According to r²SCAN, Sr2AlNbO6 (space group Fm-3m) (+2% biaxial strain in the (001) plane) has a calculated electronic band gap of 3.32 eV.